Simulation summary

r2SCAN run on Hg2VO3 (P-1) finished: electronic permittivity by r2SCAN = 8.82
r2SCAN run on AcMg2Ag4 intermetallic (I4/mmm, no. 139) finished: volume = 21.7 Å³/atom
Boltzmann equation in r2SCAN run on CsInSi7Te12 (P1, no. 1), temperature: 300 finished: mean lattice thermal conductivity at 300 K by the Boltzmann equation in r2SCAN = 0.17 W/(m K), lattice thermal conductivity in its worst direction at 300 K by the Boltzmann equation in r2SCAN = 0.15 W/(m K), ratio of the best direction's lattice thermal conductivity to the worst's at 300 K by the Boltzmann equation in r2SCAN = 1.27, mean width of the phonons, as a share of their frequency, at 300 K by the Boltzmann equation in r2SCAN = 4.85 %, share of the lattice thermal conductivity that is tunnelling between modes at 300 K by the Boltzmann equation in r2SCAN = 45.79 %
r2SCAN run on Cs3TaNb2O6F6 (Pc, no. 7), (010)-oriented surface finished: ionization energy = 4.24 eV